First-principles data

LAK on r2SCAN geometries gives a Ga atom (bonded to 4 O; 3.33 Å from the defect) at interstitial H (charge -1; as H on metal; nearest metals In at 1.9 Å, In at 2.0 Å, Zn at 3.3 Å, Zn at 3.3 Å and Ga at 3.3 Å) in amorphous InGaZnO4 (remark: such values missed their lab check; a learned potential made the glass; usually not the lowest form at this charge) a quadrupole interaction constant C_Q of the ⁷¹Ga nucleus of 21.4 MHz.